[SCAN] rhombohedral BaSrRhGe in R3m, No. 160: electronic DOS in a window of about ±0.2 eV centered on the Fermi energy = 0.988 states/eV per atom
[DFT (PBEsol)] infinite-layer LaNiO₂, +0.8% [001] uniaxial strain: electronic DOS in a window of about ±0.2 eV centered on the Fermi energy = 0.316 states/eV per atom, average Fermi velocity = 4.876 10⁵ m/s, electron spin polarization in an energy window around EF = -9.36 %, largest single-site spin moment (m_max) = 0.127 μ_B
[HSE06 hybrid DFT] monoclinic Sr₂Pd₂Ag in C2/c, No. 15: electronic DOS in a window of about ±0.2 eV centered on the Fermi energy = 0.273 states/eV per atom
[LDA (VWN)] tetragonal FePdMn₂N in P4/mmm, No. 123: electronic DOS in a window of about ±0.2 eV centered on the Fermi energy = 1.147 states/eV per atom, electron spin polarization in an energy window around EF = -4.79 %, largest single-site spin moment (m_max) = 2.338 μ_B
[v2-sregTM] trigonal ZrTiSe₂Te₂ in P3̄m1, No. 164: electronic DOS in a window of about ±0.2 eV centered on the Fermi energy = 0.476 states/eV per atom
[vdW-DF3-opt2] NbNiSi3 in Cmmm, -0.8% uniaxial strain along [001]: electronic DOS in a window of about ±0.2 eV centered on the Fermi energy = 0.511 states/eV per atom
[r2SCAN meta-GGA] rhombohedral Al₅N₄As in R3̄m, No. 166: electronic DOS in a window of about ±0.2 eV centered on the Fermi energy = 0.099 states/eV per atom
[DFT-LDA] cubic ordered Zr₀.₅Ti₀.₅Co in Fm3̄m, No. 225, -2.4% biaxial strain in (111), no Poisson relaxation: electronic DOS in a window of about ±0.2 eV centered on the Fermi energy = 1.265 states/eV per atom, average Fermi velocity = 3.232 10⁵ m/s, largest single-site spin moment (m_max) = 0.000 μ_B
[rVV10] trigonal In₂Te₃ in P3m1, No. 156: electronic DOS in a window of about ±0.2 eV centered on the Fermi energy = 0.428 states/eV per atom, relative energy vs. the F4̄3m polymorph = 160.1 meV per atom
[r2SCAN+D3(BJ)] monoclinic Sr₂CdGeN in P2₁/m, No. 11, -3% isotropic strain within the (001) plane: electronic DOS in a window of about ±0.2 eV centered on the Fermi energy = 0.405 states/eV per atom, average in-plane stress (tensile positive) = -3.426 GPa
[WC] tetragonal MnPd in P4/mmm, No. 123, under an applied pressure of 6 GPa (remark: not the ground state; doubtful: the average over energy may be far from the value at the Fermi level itself, and can even change the other way): electronic DOS in a window of about ±0.2 eV centered on the Fermi energy = 0.459 states/eV per atom
[r2SCAN meta-GGA] orthorhombic CeGa in Cmcm, No. 63 (remark: doubtful: the cell isn't fully relaxed): electronic DOS in a window of about ±0.2 eV centered on the Fermi energy = 2.345 states/eV per atom, average Fermi velocity = 0.757 10⁵ m/s, electron spin polarization in an energy window around EF = 82.24 %, largest single-site spin moment (m_max) = 0.925 μ_B
[r2SCAN meta-GGA] TaNbN2 in P3m1: electronic DOS in a window of about ±0.2 eV centered on the Fermi energy = 0.224 states/eV per atom
[r2SCAN meta-GGA] V9Cu in Cmmm: electronic DOS in a window of about ±0.2 eV centered on the Fermi energy = 1.385 states/eV per atom
[DFT (PBEsol)] rhombohedral Eu₃HgSTe₃ in R3m, No. 160, +3% biaxial strain in (112̄0), no Poisson relaxation: electronic DOS in a window of about ±0.2 eV centered on the Fermi energy = 2.194 states/eV per atom, electron spin polarization in an energy window around EF = 91.96 %, largest single-site spin moment (m_max) = 6.807 μ_B, E_strain = 15.29 meV per atom, average in-plane stress (tensile positive) = 2.540 GPa
[HISS] tetragonal Al₃Mo₂Cu in P4/mmm, No. 123, in the Ti₃Mo₂Cu lattice: electronic DOS in a window of about ±0.2 eV centered on the Fermi energy = 0.365 states/eV per atom, C33 = 58.21 GPa, C44 = 53.38 GPa